1. Mo(110), with half a layer of O in threefold hollows (2×1), surface Mo atom (bonded to O, H and 10 Mo; 1.2 Å below the adsorbate-free surface's top heavy atom; one of 2 alike) beside reacted SiH3(NiPr2) (split into C6H16NSi (on O) and H (on Mo)), coverage 0.89 per nm²: RPBE ΔSCF on r2SCAN+rVV10 geometries (remark: its lab check passed, but had no case like this; other products may be lower) Mo 3d5/2 binding energy (referenced to the Fermi level, calibrated to one measured line) 227.99 eV, ΔEB(Mo 3d5/2) relative to the substrate line 0.09 eV